| Formula | Space group | Case | Method | Remark | Result |
|---|---|---|---|---|---|
| aqueous-phase hydrolysis of the Ge-Si linkage by H3O⁺ in the GeH3-SiH3 cluster representing SiGe | - | 3 further explicit waters, etchant at 1 mol/L, direct path with no adduct | r²SCAN-D4/SMD//B3LYP-D4 | this method missed its lab check; the change with temperature is unreliable; ωB97M-V's barriers for Ge and SiGe are far above those from measured etch rates | log10 of the Eyring rate constant per bond (s⁻¹) at 80 °C and 1 M etchant -16.3; log10 of the Eyring rate constant per bond (s⁻¹) at 160 °C and 1 M etchant -12.4 |
| reaction Co(CO)3(NO)(g) → Co(s) + 3 CO(g) + NO(g) | - | - | rev-vdW-DF2 | this method missed its lab check, putting depositions too far uphill | E_elec(products) − E_elec(reactants) 3.87 eV; ΔG_rxn (200 °C, each gas at 1 bar) 1.66 eV; ΔG_rxn (300 °C, each gas at 1 bar) 1.24 eV; ΔG_rxn (400 °C, each gas at 1 bar) 0.83 eV |
| gallium(III) phosphide | - | Cl(P) defect, net spin 0 μB at charge +2 and 1 μB at charge +1 | HSE06 | one charge is never the lowest (negative U) | (+2/+1) CTL above the VBM 1.64 eV; (+2/+1) CTL below the CBM 0.62 eV |
| a-In-Ga-O (cation ratio In:Ga = 1:1) | - | O atom (bonded to 3 In at 2.00 to 2.05 Å), defect-free, quenched sample 6 | HSE06 on r²SCAN geometries | such values missed their lab check; a learned potential made the glass | electric quadrupole coupling constant C_Q of the O-17 nucleus 6.28 MHz |
| N2O* → N2* + O* on Ru(0001) with 3.1 Me-amd per nm² | - | 1.59 nm² cell, Me-amd: N,N'-dimethylacetamidinate | rev-vdW-DF2 | this method missed its lab check on clean surfaces' barriers; the saddle has no imaginary mode on a rigid slab; the saddle is mainly another motion than the bond's breaking; the clean surface's cell may differ in width | ΔΔE_TS (covered − clean, each vs. gas phase) 0.20 eV |
| the reaction SiH2I2* → SiHI2* + H* on Si-terminated TaSi2(10-12) precovered with 3.9 N(CH3)2 per nm² | - | 1.53 nm² cell | harmonic transition-state theory on RPBE//rev-vdW-DF2 | the layer rearranges into a higher form than its reference, and a lower one may exist; the barrier may be far too high, as the top wasn't joined to the reactant; any barrier to entering the layer is left out; no saddle, as the path falls straight to the products | log10 of the probability of reaction per impinging gas molecule at 300 °C, provided the layer does not block it -21.5 |
| Al(iPr-amd)(CH3)2 adsorbed on Al/Cu-terminated θ-CuAl2(101) | - | iPr-amd: N,N'-diisopropylacetamidinate | rev-vdW-DF2 | this method missed its lab check | binding energy to the surface (negative if bound) -0.99 eV; E_form using solid Al and CH4, NH3 and H2 gases as references 5.68 eV |
| the reaction SiF4* → SiF3* + F* on Si-terminated NbSi2(10-12) precovered with 5.2 Cl per nm² | - | 1.53 nm² cell | harmonic transition-state theory on RPBE//rev-vdW-DF2 | the reactant is unbound in this method, so this means little | log10 of the rate constant of the forward reaction in s⁻¹ at 200 °C -3.5; log10 of the rate constant of the forward reaction in s⁻¹ at 300 °C -0.8; log10 of the rate constant of the forward reaction in s⁻¹ at 400 °C 1.1 |
| substitutional Se on the S sublattice next to an adjacent V_S in the same S sublayer of unsupported monolayer 2H-WS2 | - | - | HSE06 | - | most stable charge state for E_F at midgap 0.00 e; most positive stable charge state 0.00 e; lowest thermodynamically stable charge state -1 e |
| Pt(111) with adsorbed PtF6 | - | - | r²SCAN+rVV10//rev-vdW-DF2 | the same calculation in rev-vdW-DF2 missed its lab check on binding energies | harmonic Gibbs free energy of adsorption at 10 Pa and 200 °C -2.70 eV; harmonic Gibbs free energy of adsorption at 10 Pa and 300 °C -2.44 eV; harmonic Gibbs free energy of adsorption at 10 Pa and 400 °C -2.18 eV |
| vacancy-compensated Y-doped HfO2 (monoclinic, P21/c) with 6.25% Y on cation sites and 1.56% vacancies on O sites | - | clamped to the polar phase's (111) plane at +2% biaxial strain, in its own lowest orientation, one quasi-random Hf30Y2O63 cell | HSE06 on r²SCAN+rVV10 geometries | not checked against measurements | HOMO offset relative to the polar Pca2_1 film, with levels aligned at the anions -0.18 eV; conduction band minimum relative to that of the polar Pca21 film (aligned at the anions) -0.09 eV |
| an extra Cl atom in amorphous W2C | - | in one cell, at the highest saddle of the easiest endless path, with nearby atoms W 2.38, W 2.39, W 2.41, W 2.43, C 2.55, C 2.55, C 2.60, W 2.82 Å away, without zero-point energy | r2SCAN | not checked against measurements; for H in metallic glasses such barriers are mostly above the measured ones; a learned potential made the glass | permeation activation energy (per atom, referenced to gas-phase Cl2) 5.04 eV |
| the reaction 3 HfSi(s) + SiH3CH3(g) → 2 HfSi2(s) + HfC(s) + 3 H2(g) | - | - | optB88-vdW//rev-vdW-DF2 | not checked against measurements | E_elec(products) − E_elec(reactants) 0.00 eV; ΔG_rxn (200 °C, each gas at 1 bar) -1.30 eV; ΔG_rxn (300 °C, each gas at 1 bar) -1.49 eV; ΔG_rxn (400 °C, each gas at 1 bar) -1.70 eV |
| a-Ga-Zn-O (cation ratio Ga:Zn = 1:1) | - | Ga atom (bonded to 4 O; 3.98 Å from the defect) at an O vacancy holding two H (charge +2; as one H on metal and a hydroxyl; the missing O was bonded to 2 Ga and 1 Zn; nearest metals Ga at 1.7 Å, Ga at 1.9 Å, Zn at 2.3 Å, Zn at 2.7 Å and Ga at 3.4 Å) | LAK on r²SCAN geometries | such values missed their lab check; a learned potential made the glass | NQCC C_Q for Ga-71 -9.6 MHz |
| glassy In2O3 | - | In atom (bonded to 5 O; to 6 O without the defect; 2.55 Å from the defect) at interstitial H (charge +1; as a hydroxyl; nearest metals In at 2.6 Å, In at 2.6 Å, In at 2.6 Å, In at 2.7 Å and In at 2.8 Å) | HSE06 on r²SCAN geometries | such values missed their lab check, which had only other elements; a learned potential made the glass | nuclear quadrupole interaction constant C_Q(¹¹⁵In) -251 MHz |
| Ni(CH2CHCH2) adsorbed on Al-terminated Ni2Al3(10-11) | - | - | rev-vdW-DF2 | this method missed its lab check | formation energy E_f with respect to solid nickel and gaseous CH4 and H2 1.48 eV |
| second transition state for Si–N bond breaking in aqueous SiCN etching by H2O with the aid of NH3 (cluster model Si(CH2SiH3)(OH)2-NHSiH3) | - | 3 further explicit waters, etchant at 1 mol/L, associative path; at this point: H transfer | ωB97M-V/SMD//B3LYP-D4 | - | Wiberg bond index of the Si–N bond to the leaving group 0.49; IAO charge on the central Si atom 1.73 e; leaving-nitrogen IAO charge -1.07 e |
| the reactant complex of the gas-phase abstraction Al(CH3)3 + NH2 → Al(CH2)(CH3)2 + NH3 | - | doublet | r²SCAN-D4//ωB97X-D3(BJ) | not checked against measurements | ΔH_298 with respect to the isolated reactants -140.5 kJ/mol |
| bare amorphous InGaZnO4 | - | band of the symmetric C-H stretch of CH3 bonded to Al (one mode per cell) at the reacting site after the step AlMe2* → AlMe* + Me* (earlier: AlMe3 monomer dissociates at its bond to Me), 1.2 nm² cell | PBEsol | one small patch, and a learned potential made the glass; the product may have lower forms | average interatomic distance in the bonds that stretch 1.104 Å |
| S/Ag(111) with 13.9 S atoms nm⁻² adsorbed on the originally clean surface | - | reaction S(g) → S(surface), 0.86 nm² cell | RPBE//r²SCAN+rVV10 | r2SCAN+rVV10 missed its lab check; a rebuilt layer, which a real surface needn't reach | average reaction energy from zero to this coverage -2.92 eV |
| tetragonal P42/nmc ZrO2 with Be substituting 3.12% of the cation sites and charge-compensating vacancies on 1.56% of the O sites | - | clamped to the polar phase's (001) plane at +2% biaxial strain, in its own lowest orientation, one quasi-random Zr31BeO63 cell | r²SCAN+rVV10 | this method missed its lab check; the tetragonal cell is distorted, and is tetragonal only on average | film energy relative to the polar orthorhombic phase (Pca2_1) film 5.8 meV per formula unit |
| F/AlN(0001) at θ = 0.75 F per surface Al | - | Cl atom (bonded to B, and to Al of the surface; one of 2 alike) of intact adsorbed BCl3, coverage 1.00 per nm² | r²SCAN ΔSCF on r²SCAN+rVV10 geometries | its lab check passed, but had no case like this; the slab has an unscreened polarization field; the slab's own field lowers the top's lines by roughly 0.55 eV against the substrate's; a bond of the surface opens | Cl 2p3/2 BE (vs. E_vac of the adsorbate-free surface, one-point calibration to experiment) 206.59 eV |
| diamond cubic Si | Fd-3m | Se on Si's site next to interstitial F, net spin 0 μB at charge +1 and 1 μB at charge 0 | HISS | it has rearranged away from the named sites; such values missed their lab check | luminescence band width at 0 K for capture of a hole by the defect with charge 0 0.05 eV |
| hydroxylated α-Al2O3(0001) (15.3 bridging OH/nm²) | - | band of the O-H stretch of hydrogen-bonded OH bonded to two Al (one mode per cell) at the reacting site before the step Ru(chd)(CO)3 → Ru(chd)(CO)2* + CO (chd = 1,3-cyclohexadiene), 1.4 nm² cell | r²SCAN+rVV10 | such values missed their lab check in r2SCAN+rVV10 | harmonic frequency ω 3584 1/cm; harmonic frequency of the deuterated isotopologue (D replacing H) 2609 1/cm |
| a-Ga-Zn-O (cation ratio Ga:Zn = 1:2) | - | O atom (neighbours Zn at 1.95 Å (which has 4 O), Zn at 1.98 Å (4 O), Zn at 2.01 Å (4 O), Zn at 2.02 Å (3 O); 3.26 Å from the defect) at an O vacancy (charge 0; the missing O was bonded to 4 Zn; nearest metals Zn at 1.5 Å, Zn at 1.6 Å, Zn at 1.9 Å, Zn at 2.2 Å and Zn at 3.1 Å) | HSE06 on r²SCAN geometries | such values missed their lab check; a learned potential made the glass | electric quadrupole coupling constant C_Q of the O-17 nucleus 3.67 MHz; EFG asymmetry parameter η 0.81 |
| a-In-Ga-O (cation ratio In:Ga = 2:1) | - | O atom (bonded to 3 In at 2.08 to 2.14 Å), defect-free, quenched sample 4 | r2SCAN | such values missed their lab check; a learned potential made the glass | electric quadrupole coupling constant C_Q of the O-17 nucleus 2.26 MHz; EFG asymmetry parameter η 0.38 |
| aminated monoclinic HfO2(001), with 3.8 bridging NH2 and 3.8 bridging OH per nm² | - | C atom (in CHO2; bonded to H and 2 O) of reacted HCOOH (split into CHO2 (on Hf) and H (on N)), coverage 0.95 per nm² | r²SCAN on r²SCAN+rVV10 geometries | the surface is metastable, as it has a lower form; other products may be lower | net Bader charge of the carbon atom in the ground state 1.70 e |
| SiH2 adsorbed on Ru/Si-terminated CsCl-type RuSi(110) precovered with 14.4 Si per nm² | - | 0.97 nm² cell | r²SCAN+rVV10//rev-vdW-DF2 | the same calculation in rev-vdW-DF2 missed its lab check on clean surfaces; the surface itself rearranges | formation energy (reference species: SiH4(g), H2(g)) -0.32 eV; E_ads − E_ads(clean surface), positive if weaker 0.50 eV |
| bond-breaking step HCOOH* → COOH* + H* on chlorine-precovered molybdenum (321), 7.2 Cl nm⁻² | - | 1.11 nm² cell | harmonic transition-state theory on optB88-vdW//rev-vdW-DF2 | the same calculation in rev-vdW-DF2 missed its lab check on clean surfaces' barriers; the layer rearranges into a higher form than its reference, and a lower one may exist; the barrier may be too high, as the path starts above the reactants' lowest state | log10 of the rate constant of the forward reaction in s⁻¹ at 200 °C 6.8; log10 of the rate constant of the forward reaction in s⁻¹ at 300 °C 7.8; log10 of the rate constant of the forward reaction in s⁻¹ at 400 °C 8.5 |
| step from cyclo[C(CH2CH2)CHCHCHCH]* and O* (initial state) to cyclo[C(CH2CH)CHCHCHCH]* and OH* (final state) on the Ir(100) facet | - | - | rev-vdW-DF2 | - | d_TS(C-H), breaking bond 1.41 Å; H-O bond length in the transition state (forming bond) 1.24 Å; ν‡ (magnitude of the imaginary frequency, fixed slab) 1493 1/cm; q_Bader(ads) at the TS -0.92 e; ΔZPE‡ (forward) -0.19 eV |
| one Ne atom on free-standing graphene with a trivacancy | - | - | rev-vdW-DF2 on r²SCAN+rVV10 geometries | r2SCAN+rVV10 missed its lab check on the few such cases measured; partly strain, at r2SCAN+rVV10's lattice constant | permeation transition-state energy relative to the gas phase 2.82 eV |
| 4H-carborundum | - | S(C) defect, 4H polytype, charge 0, Cs symmetry, atom: the defect's S, with 4 Si as neighbours | HSE06 at r²SCAN's lattice | - | Einstein wavenumber ν̃_E in the stiffest direction with the remaining atoms held fixed 417 1/cm |